{"formula": "Sb2 Te3", "case": "Te PKA, tetradymite structure, bonded to 3 Sb, 140-atom cell at 0 K, at r2SCAN+rVV10's lattice, kicked about 3° off [11-20], 42° from pointing at a bonded neighbour, on a line that passes 0.2 Å from the Te atom 4.3 Å ahead, one trajectory after a recoil of 8.29 eV", "xc": "r²SCAN molecular dynamics", "residual Sb vacancy count": 0.00, "residual Te vacancy count": 0.00, "number of displaced atoms remaining (interstitial, off-site or antisite)": 1, "number of replacement atoms (excluding antisites)": 0.00, "final PKA displacement [Å]": 1.4}